manganese substituting for silicon at the (211) twin boundary in C11b MoSi₂ (one solute atom per 0.85 nm²) was studied in RPBE (remark: not checked against measurements), where its segregation energy at the most stable site, relative to a substitutional site in bulk MoSi₂ (negative = favorable segregation) equals -1.34 eV.